DFT results

According to LDA, Pca2₁ Hf<sub>0.5</sub>Zr<sub>0.5</sub>O<sub>2</sub> with 12.5% Ce on the cation sites ((111) film, -2% epitaxial strain, one Hf<sub>14</sub>Zr<sub>14</sub>Ce<sub>4</sub>O<sub>64</sub> SQS supercell) (remark: not checked against measurements) has an average clamped static dielectric constant of 25.4, a static relative permittivity ε<sub>r</sub> along the film normal at constant strain of 26.1, an average ion-clamped dielectric constant ε<sub>∞</sub> of 5.67, a clamped static relative permittivity along a (long axis) of 21.4, a low-frequency dielectric constant along [010], clamped cell of 26.2 and a clamped static relative permittivity along the polar axis c of 28.6. At the transition-state theory on r2SCAN+rVV10 level, the reaction Hf(NMe2)4 → Hf(NMe2)3* + NMe2* (Hf(NMe2)4 = tetrakis(dimethylamido)hafnium) at a full inhibitor layer of (diethylamino)trimethylsilane (bound by SiMe3(NEt2) → SiC7H18N* + ½ H2; 2.0 per nm²) on pristine W(110) (10 Pa gas pressure, 1.48 nm² cell) (remark: not checked against measurements; an unconfirmed saddle; other bonds change too; the inhibitors move aside, over an unknown barrier; the product can fall back, so it assumes a further step that takes 1 s; with estimated vibrations) shows a lg(r<sub>net</sub> / s⁻¹) per site, competing pathways excluded, T = 150 °C of -28.8, a lg(r<sub>net</sub> / s⁻¹) per site, competing pathways excluded, T = 250 °C of -27.0 and a lg(r<sub>net</sub> / s⁻¹) per site, competing pathways excluded, T = 350 °C of -25.8. According to HSE06 (partly with r2SCAN force constants) + T-matrix and Boltzmann transport, Fe replacing C in zinc-blende silicon carbide (charge state +1, 1 unpaired electron, off-center Fe, resembling a vacancy-interstitial pair, phonon-carrier scattering neglected) (remark: the same calculation in r2SCAN missed its lab check on dopants that give free carriers; the defect's scattering is probably a little low; leaves out scattering by the defect's spin or reorientation; may not be converged in the phonon mesh; from a small supercell, whose images affect the defect strongly) has a defect concentration n<sub>d</sub> that lowers κ<sub>L</sub> by 10% at 300 K of 1.5e+18 cm⁻³ and a defect concentration n<sub>d</sub> that lowers κ<sub>L</sub> by 50% at 300 K of 3.1e+19 cm⁻³. At the transition-state theory on r2SCAN+rVV10 level, the reaction [C11H19O2]* + Mo(CO)6 → [C11H19O2]Mo(CO)5* + CO at a full inhibitor layer of 2,2,6,6-tetramethyl-3,5-heptanedione (enol) (bound by Hthd + OH* → C11H19O2* + H2O; 1.4 per nm²), less one molecule per cell, on OH-terminated amorphous SiO<sub>2</sub> (4.1 OH nm⁻²) (10 Pa gas pressure, 1.45 nm² cell) (remark: not checked against measurements; from a constrained structure, not a true saddle; one patch of a glass that a learned potential made; the slab has a lower form; with estimated vibrations) shows a log10 of the attempt frequency for reaction from the adsorbed state in s⁻¹ at 250 °C of 12.1 and a log k (base 10, k in s⁻¹) for the surface reaction from the adsorbed state at 250 °C of -13.6. According to scalar-relativistic r2SCAN, an isolated pair of neutral Ni and Ta atoms (lowest electronic state found, positive if the Ta end is positive) has a dipole moment at a separation of 1.4 Å of 1.28 D, a dipole moment at a separation of 1.5 Å of 1.33 D, a dipole moment at a separation of 1.6 Å of 1.36 D, a dipole moment at a separation of 1.8 Å of 1.39 D and a dipole moment at a separation of 2 Å of 1.36 D. At the r2SCAN+rVV10//rev-vdW-DF2 level, CH<sub>2</sub>NH(ads) → CH<sub>2</sub>N(ads) + H(ads) on the Ru(10-11) surface (remark: not checked against measurements) shows a reaction energy at infinite separation of the adsorbed species of -0.33 eV. At the HISS level, C in an interstitial position in monoclinic hafnia (space group P2<sub>1</sub>/c, no. 14) (total magnetic moment 1 μB for q = +3 and 0 μB for q = +2, metastable configuration at q = +3) (remark: one charge is never the lowest (negative U); the host also self-traps holes; such values missed their lab check) shows a vertical excitation energy from the VBM to the defect level, initial charge state +3 of 3.11 eV. At the r2SCAN level, Cl-for-Si substitution at the (131) twin interface in TiSi<sub>2</sub> with the C54 structure (most stable site, one solute atom per 0.73 nm², with a the shortest axis and c the longest) shows a smallest Cl-Ti spacing around the Cl solute of 2.44 Å, a smallest Cl-Si spacing around the Cl solute of 2.74 Å, a q<sub>Bader</sub> of the Cl solute of -0.78 e and a chlorine solute atomic volume from Voronoi analysis of 15.7 Å3. According to RPBE//r2SCAN+rVV10, the etch step *Ga + *AsH2 + HCl(g) → *Ga-Cl + AsH3(g) (HCl turning AsH2 into AsH3; once the site has reacted with 1 HCl) on GaAs(110), with one OH on each top Ga and one H on each top As (1.35 nm² surface cell) (remark: not checked against measurements; other bonds change too; the surface is metastable, as it has a lower form) has an adsorption energy of the reactant in the initial state, negative when bound of -0.44 eV and a reaction energy from the separated reactants to the separated products, at the best site found of -0.52 eV. According to ωB97M-V/C-PCM//B3LYP-D4, the Si–Si cleavage step in silicon wet etching by aqueous HF<sub>2</sub>⁻ with NH<sub>4</sub>⁺ (cluster model Si(SiH<sub>3</sub>)<sub>2</sub>(OH)-SiH<sub>3</sub>) (associative route in 1 M pre-associated etchant with 3 extra explicit solvent waters) (remark: this method missed its lab check) has an overall free-energy barrier ΔG‡ (25 °C, largest climb from the reactants or any earlier minimum) of 89.2 kJ/mol and a log10 k (Eyring, per bond, k in s⁻¹, 25 °C, 1 M preassociated etchant) of -2.8. At the ωB97M-V//r2SCAN+rVV10 level, the reaction SiH4(g) → SiH3* + H* (dissociative adsorption; SiH3 goes to the N atom and H to the Al atom) at two bonded surface atoms (bare Al and bare N) on AlN(11-20) clean surface (1.07 nm² surface cell) (remark: not checked against measurements) shows a ΔE<sub>ads</sub> before reaction (negative if bound) of -0.77 eV and an energy of reaction, from isolated reactants to product of -1.78 eV. According to rev-vdW-DF2, the reaction CCHCH2CCCH2CH2CHO* → CCHCH2CCCH2CH2CO* + H* on Ir(211) (remark: this method missed its lab check) has an energy barrier for the surface reaction from the adsorbed initial state of 0.42 eV. At the HSE06 on r2SCAN geometries level, an O atom (bonded to 3 In and 1 Ga; 2.61 Å from the defect) at an O vacancy holding one H (charge +1; as H on metal; the missing O was bonded to 1 In and 3 Zn; nearest metals Zn at 1.9 Å, Zn at 2.0 Å, In at 2.0 Å, Zn at 2.8 Å and Zn at 3.3 Å) in InGaZnO<sub>4</sub> in the amorphous phase (remark: such values missed their lab check; a learned potential made the glass; includes a lasting rearrangement of the glass) shows a C_Q (e²qQ/h) of ¹⁷O of -2.78 MHz. According to PBE0-D3(BJ), gaseous InCl2(NH2) has an In-Cl bond distance, center to ligand of 2.310 Å, an In-N bond distance, center to ligand of 2.002 Å, an intrinsic atomic orbital charge on the central In of 1.07 e and an atoms-in-molecules (AIM) charge of the central In atom of 1.62 e. At the optB88-vdW//rev-vdW-DF2 level, AlH(iPr-amd) adsorbed on Al/Ni-terminated NiAl(110) (iPr-amd: N,N'-diisopropylacetamidinate) (remark: the same calculation in rev-vdW-DF2 missed its lab check) shows a ΔE<sub>f</sub> [Al(s), CH<sub>4</sub>(g), NH<sub>3</sub>(g), H<sub>2</sub>(g) reference] of 3.80 eV. According to transition-state theory on ωB97M-V//r2SCAN+rVV10, the reaction O-H* + MoO2Cl2 → O-MoO2Cl* + HCl at a full inhibitor layer of trimethoxy(propyl)silane (bound by Si(nPr)(OMe)3 + H* → SiC5H13O2* + CH4O; 2.3 per nm²), less one molecule per cell, on m-ZrO<sub>2</sub>(-111) hydroxylated with 4.5 bridging OH nm⁻² (10 Pa gas pressure, 1.33 nm² cell) (remark: not checked against measurements; an unconfirmed saddle; with estimated vibrations) has a lg(r<sub>net</sub> / s⁻¹) per site, competing pathways excluded, T = 250 °C of 4.2, a lg(r<sub>net</sub> / s⁻¹) per site, competing pathways excluded, T = 400 °C of 4.2 and a lg(r<sub>net</sub> / s⁻¹) per site, competing pathways excluded, T = 550 °C of 4.1. According to r2SCAN+rVV10, a single Ru adatom on the Mo(110) surface whose outermost layer is one-quarter In (remark: the added element's arrangement is assumed) has a place-exchange energy with a surface atom of -0.653 eV. At the r2SCAN level, Nb vacancy in NbSi2 (space group P6222) shows a defect relaxation volume (162-site supercell) of -4.6 Å3. According to transition-state theory on HSE06-D3(BJ)//r2SCAN+rVV10, the reaction Si2H6 → SiH2(SiH3)* + H* (opening one of the surface's Si-Si bonds) on 2×1-reconstructed Si(100) with both atoms of each dimer terminated by one Cl apiece (10 Pa gas pressure, 1.18 nm² cell) (remark: r2SCAN+rVV10 missed its lab check on sticking probabilities; a higher saddle may lie on the way; a lower, reacted state exists; the product can fall back, so it assumes a further step that takes 1 s; with estimated vibrations) has a lg(r<sub>net</sub> / s⁻¹) per site, competing pathways excluded, T = 150 °C of -21.4, a lg(r<sub>net</sub> / s⁻¹) per site, competing pathways excluded, T = 250 °C of -18.0, a lg(r<sub>net</sub> / s⁻¹) per site, competing pathways excluded, T = 350 °C of -17.1 and a lg(r<sub>net</sub> / s⁻¹) per site, competing pathways excluded, T = 450 °C of -16.5. According to RPBE//r2SCAN+rVV10, the reaction O-H* + SiCl4 → O-SiCl3* + HCl (first ligand exchange) on hydroxylated anatase TiO2(001), with 4.7 terminal OH per nm² (1.28 nm² cell) (remark: r2SCAN+rVV10 missed its lab check on barriers; a lower path may exist; a more strongly bound state lies off this path; the saddle covers only part of the step) has an activation energy with respect to the adsorbed reactant of 1.06 eV and a max(E<sub>j</sub> − E<sub>i</sub>) over all states i and later states j of the reaction path, including the desorbed state of 1.30 eV. According to PBEsol at r2SCAN's lattice, H in an interstitial position paired with a missing O atom in sapphire (aluminum oxide) (charge +1, C2 symmetry, local vibrational mode: the 3rd highest of 3) (remark: the H fills the vacancy) has a harmonic wavenumber ν̃ of 912 cm⁻¹. According to RPBE//rev-vdW-DF2, CH<sub>2</sub>CH_ads → CH<sub>2</sub>C_ads + H_ads on silicon-terminated NiSi<sub>2</sub>(111) (remark: not checked against measurements) has a reaction energy at infinite separation of the adsorbed species of 0.73 eV. According to PBE0-D3(BJ)//ωB97X-D3(BJ), the gas-phase dissociative ionization e⁻ + SiH3(NHtBu) → SiH2(NHtBu)⁺ + H + 2 e⁻ (remark: not checked against measurements) has a thermodynamic threshold energy at 0 K of 9.89 eV. According to ωB97M-V//PBE0-D3(BJ), the gas-phase reaction BiH2Cl → BiH + HCl (remark: not checked against measurements; spin-orbit coupling is treated only roughly) has a reaction enthalpy at 298 K of 70.5 kJ/mol, a Gibbs free energy of reaction at 298 K and 1 bar of 37 kJ/mol, a Gibbs free energy of reaction at 500 K and 1 bar of 14 kJ/mol and a Gibbs free energy of reaction at 700 K and 1 bar of -9 kJ/mol.